formula, symmetry, functional, remark, energy of mixing from CsLiGeF6 and CsNaGeF6 in the P312 structure [meV/atom]
Cs2NaLiGe2F12, C2, AM05, doubtful: it includes the strain energy of another functional's geometry, 3.013